Calculated properties

the scandium indium gallium nitride Sc2In3Ga2N7 [I4mm, #107] was studied in PET-OMat-S (machine-learned potential), where its lowest zone-center optical phonon frequency (negative if imaginary) equals -174.0 1/cm.

AgBiTe [C2/c] was studied in HSE12, where its V/N equals 30.8 Å³/atom.